Formula & Symmetry & Case & Functional & Result \\
\hline
rhombohedral Al2NP & R3m & -4.5% equibiaxial strain in (0001) & HSE06 hybrid DFT & calculated VBM–CBM gap 0.0 eV \\
monoclinic HSbS2 & C2/m & +0.8% equibiaxial strain in (010) & DD-PBE0+SOC & calculated direct gap Eg,dir 2.218 eV \\
orthorhombic HfTiCN & Pmn21 & - & r2SCAN+D3(BJ) & atomic volume 11 Å³/atom \\
triclinic HgGaAlS3Se & P1 & -2% equibiaxial strain in (010) & DFT-LDA & atomic volume 22 Å³/atom \\